Formula	Functional	Average volume per atom [Å3/atom]
beta-Ta2N	MACE-MPA-0 (machine-learned potential)	13.6